Computed values

Q: What does GGA-PBE give for Cd₄P₆ICl (space group No. 5) (+0.8% equibiaxial strain in (010))?
A: The volume is 24.3 Å³ per atom.